- gaseous Cd2Cl4 in the saturated vapor over solid CdCl2, layered structure, space group R-3m, 1 formula unit per primitive cell: r²SCAN+rVV10//rev-vdW-DF2 (remark: the same calculation in rev-vdW-DF2 missed its lab check on differences between like compounds; melting and decomposition are ignored) mole fraction at the temperature giving a vapor pressure of 1 Torr 0.0043
- net ALD reaction MoCl5 (g) + 5/6 B2H6 (g) → Mo (s) + 5/3 BCl3 (g) + 5/2 H2 (g): CCSD(T) with measured sublimation enthalpies ΔH_rxn(298 K) -3.39 eV
- aminated monoclinic HfO2(001), with 3.8 bridging NH2 and 3.8 bridging OH per nm², surface Hf atom (bonded to 6 O; 1.7 Å below the adsorbate-free surface's top heavy atom) beside reacted SiMe3Cl (split into C3H9Si (on N) and Cl (on Hf)), coverage 0.95 per nm²: r²SCAN ΔSCF on r²SCAN+rVV10 geometries (remark: its lab check passed, but had no case like this; the surface is metastable, as it has a lower form; other products may be lower; less sure for a transition metal in a compound) Hf 4f7/2 binding energy shift relative to the substrate peak 0.05 eV, Hf 4f7/2 CLS in the initial-state approximation, relative to the substrate peak -0.12 eV, final-state relaxation term in BE(Hf 4f7/2) − BE(substrate Hf 4f7/2) 0.17 eV
- elementary step AlH2* + * → AlH* + H* on Rh(111): r²SCAN+rVV10//rev-vdW-DF2 (remark: this method puts whole depositions too far uphill; a bond is so stretched that an adsorbate may be little more than its pieces; the slab's lower magnetic state isn't used) reaction energy relative to isolated adsorbed species, without coadsorbate interactions -0.03 eV
- beta-silicon nitride, aluminum in an interstitial position, q = +3, defect density 1×10²⁰ cm⁻³, without phonon-carrier scattering, orientational average: PBEsol (partly with r²SCAN force constants) + T-matrix and Boltzmann transport (remark: the same calculation in r2SCAN missed its lab check on dopants that give free carriers; the defect's scattering is probably a little low; this method makes the pure crystal's conductivity far too high; a defect's relative effect may be much too large) relative decrease in lattice thermal conductivity κ_L at 300 K 43 %
- gas-phase reaction RuCp2 + HF → RuCpF + CpH: transition-state theory on r²SCAN-D4//PBE0-D3(BJ) (remark: not checked against measurements; the saddle lies below the separated products; the barrier from the reactants' complex may be much higher) log10 k_eff (s⁻¹) per molecule at 100 Pa co-reactant pressure and 200 °C -16.0, log10 k_eff (s⁻¹) per molecule at 100 Pa co-reactant pressure and 300 °C -11.5, log10 k_eff (s⁻¹) per molecule at 100 Pa co-reactant pressure and 400 °C -8.4
- theta-tantalum nitride (P-6m2), tantalum monovacancy: DFT-PBEsol (remark: not checked against measurements) minimum principal component of the elastic dipole tensor (positive = expansive) -21.9 eV, P_2, elastic dipole tensor eigenvalue with P_1 ≤ P_2 ≤ P_3 (positive for expansion) -2.9 eV, elastic dipole tensor, max. principal value (> 0 for expansion) -2.9 eV
- amorphous SiO2 with 2.1 OSiMe3 and 2.1 OH per nm², O atom (in C2H4O2; bonded to C, and to Si of the surface) of reacted acetic acid (turned into C3H7O2 (with CH3 from the slab, on Si)), coverage 0.69 per nm²: r²SCAN+rVV10 (remark: one small patch, and a learned potential made the glass; the surface is metastable, as it has a lower form; other products may be lower) length of the O–C bond 1.43 Å, oxygen–silicon bond distance to the surface 1.64 Å, vertical offset Δz from the highest non-H atom of the pre-adsorption surface -0.7 Å
- the aqueous oxidation of the Al-Sb bond of Al(OH)2(H2O)-SbH2 (a cluster model of AlSb) by H2O2, 3 further explicit waters, etchant at 1 mol/L, multistep oxidation: r²SCAN-D4/SMD//B3LYP-D4 (remark: this method missed its lab check; includes the metal's uptake of water; the metal may hold too few waters) G_rel of the product complex (25 °C, reference: infinitely separated reactants) -438.1 kJ mol⁻¹
- aqueous reaction H3PO4 + Zr(OH)3(OSi(OH)3) → Si(OH)3(OP(O)(OH)2) + Zr(OH)4, in pure water, 1 M undissociated molecules, continuum solvation only: ωB97M-V/SMD//B3LYP-D4 (remark: checked against only a few measurements) reaction free energy at 25 °C 20.1 kJ mol⁻¹, electronic reaction energy 21.8 kJ mol⁻¹
- bare (001)-oriented monoclinic WO3 surface, ordered monolayer of the amine C12H27N (R-NH2 → RNH2*, R = dodecyl): BEEF-vdW on rev-vdW-DF2 geometries (remark: this kind of calculation missed its lab check) packing density with the lower energy per molecule (1.84 vs. 3.69) 1.84 molecules/nm²
- gaseous RuCl(NH2), name: amidochlororuthenium: ωB97M-V//ωB97X-D3(BJ) (remark: spin-contaminated) contribution of nitrogen 2p atomic orbitals to the molecular orbital that loses an electron on vertical ionization 76 %, contribution of ruthenium 4d atomic orbitals to the molecular orbital that loses an electron on vertical ionization 19 %, contribution of chlorine 3p atomic orbitals to the molecular orbital that loses an electron on vertical ionization 4 %, rms radius of the hole orbital for vertical ionization 1.6 Å
- wurtzite-structure Al0.67Sc0.33N with 8.33% of its cation sites occupied by Y, (0001) film, -3% biaxial strain, one Al28Sc16Y4N48 SQS: DFT (LDA) (remark: not checked against measurements) unit-cell dimension a 3.211 Å, c-axis lattice constant 5.137 Å
- clean Si(100)-p(2×2) surface with asymmetric dimers, C atom (bonded to 3 F and C) of intact adsorbed CF3COOH, surface coverage 0.85 nm⁻²: r²SCAN on r²SCAN+rVV10 geometries (remark: at best metastable, as a reacted form is lower) ground-state Bader charge of C 1.85 e
- c-indium oxide, cobalt incorporated on the indium sublattice, neutral defect on the S6 indium site: r²SCAN + T-matrix and Boltzmann transport (remark: this method missed its lab check) lattice heat conductivity for 1 × 10¹⁷ defects per cubic centimetre at 300 K 13.4 W/m·K, lattice thermal conductivity κ_L (300 K, 1e18 defects/cm³) 13.4 W/m·K, 300 K lattice thermal conductivity at a defect density of 1E19 cm-3 13.4 W/m·K, κ_L at 300 K with 1 × 10²⁰ defects/cm³ 12.7 W/m·K, phonon thermal conductivity at 300 K and a defect density of 1 × 10²¹ cm⁻³ 9.86 W/m·K
- adsorbate-free Ru(0001), surface Ru atom (bonded to 9 Ru, and to N of the adsorbate; 0.1 Å above the adsorbate-free surface's top heavy atom) beside intact adsorbed NEt3, surface coverage 0.99 nm⁻²: r²SCAN ΔSCF on r²SCAN+rVV10 geometries (remark: its lab check passed, but had no case like this) Ru 3d5/2 binding energy (referenced to the Fermi level, calibrated to one measured line) 279.75 eV, Ru 3d5/2 binding energy shift relative to the substrate peak -0.24 eV, Ru 3d5/2 CLS in the initial-state approximation, relative to the substrate peak -0.19 eV, final-state relaxation term in BE(Ru 3d5/2) − BE(substrate Ru 3d5/2) -0.05 eV